According to PBEsol, Ge4N8PbSi (#160) has a lowest optical phonon frequency at Γ (imaginary shown as negative) of 81.75 cm⁻¹.
According to r2SCAN, MgCdZnSe3 (P63mc) has a lowest optical phonon frequency at Γ (imaginary shown as negative) of 23.09 cm⁻¹, an isotropic average of the lattice thermal conductivity tensor at 300 K of 5.929 W/(m·K), an in-plane (⊥ c) lattice thermal conductivity at 300 K of 6.751 W/(m·K), a κL,c(300 K) of 4.285 W/(m·K) and an isotopically pure lattice thermal conductivity κ_pure at 300 K, averaged over x, y and z of 6.146 W/(m·K).
According to PBEsol, Bi3Cd2PPbSn (#1) (on the lattice of Cd2SnPbPSb3) (remark: doubtful: the cells may differ in a second way, such as a distortion that only some of them made, so their differences needn't come from the stated change) has a lowest optical phonon frequency at Γ (imaginary shown as negative) of 13.82 cm⁻¹.
At the PET-MAD-S 1.6 (machine-learned potential) level, D022 Pd3Ta (#139) (+3.6% uniaxial strain along [100]) shows a lowest optical phonon frequency at Γ (imaginary shown as negative) of 108.5 cm⁻¹.
At the PBEsol level, GaIn3P3Sb (#160) (+3% uniaxial strain along [1-100], other dimensions held) shows a lowest optical phonon frequency at Γ (imaginary shown as negative) of 38.10 cm⁻¹.
According to PBEsol, CdHg3MgS5 (#160) has a lowest optical phonon frequency at Γ (imaginary shown as negative) of 19.89 cm⁻¹.
According to PBEsol, HfO4Zn2 (#12) (+1% biaxial strain in the (010) plane) has a lowest optical phonon frequency at Γ (imaginary shown as negative) of 82.25 cm⁻¹.
According to HSE06, RaS2 (#15) (-1.6% biaxial strain in the (001) plane) has a lowest optical phonon frequency at Γ (imaginary shown as negative) of 49.94 cm⁻¹.
At the PBEsol level, Ca2V2O7 (P-1) (+3% uniaxial strain along [010]) shows a lowest optical phonon frequency at Γ (imaginary shown as negative) of 69.92 cm⁻¹, an average ε∞ of 4.030 and a mean long-wavelength refractive index of 2.008.
According to rVV10, HfS4Sn (#156) (+3% uniaxial strain along [1-100]) has a lowest optical phonon frequency at Γ (imaginary shown as negative) of 21.17 cm⁻¹.
According to HSE06, AuCd-type MoPt (-2.4% biaxial strain in the (010) plane) has a lowest optical phonon frequency at Γ (imaginary shown as negative) of 102.3 cm⁻¹.
According to r2SCAN+D3(BJ), BrI3Mg2 (#6) (-3% uniaxial strain along [010]) has a lowest optical phonon frequency at Γ (imaginary shown as negative) of 66.77 cm⁻¹.
According to PBEsol, Cu7Si (#225) (+0.5% uniaxial strain along [110]) has a lowest optical phonon frequency at Γ (imaginary shown as negative) of 86.06 cm⁻¹.
According to PBEsol, SnTaTi2 (#123) has a lowest optical phonon frequency at Γ (imaginary shown as negative) of 128.6 cm⁻¹, a phonon-limited basal-plane resistivity at 300 K of 28.14 uOhm cm, a c-axis ρe-ph at 300 K of 32.57 uOhm cm, an electron-phonon coupling parameter of 0.372 and an electron mean free path at 300 K of 4.707 nm.
According to PBEsol, β-Bi2O11Ti4 (+1% uniaxial strain along [010]) has a lowest optical phonon frequency at Γ (imaginary shown as negative) of -39.03 cm⁻¹.
According to SevenNet-0 (machine-learned potential), Pb3PO4F3 (P1) has a lowest optical phonon frequency at Γ (imaginary shown as negative) of 26.22 cm⁻¹.